Computed values

Calculations on the [01-1] step (for a miscut toward (111)) on the (211) surface of W (Im-3m) (obtained from the unreconstructed stepped (322) surface with single-layer steps and 9.1 Å terraces) with PBEsol (remark: the same calculation in r2SCAN+rVV10 missed its lab check; not converged with the slab's thickness or the k-mesh; depends on the convention for the terraces' area, here their perpendicular projection) yield an E_step per period along the step of 431 meV and a step line energy of 96.6 meV/Å.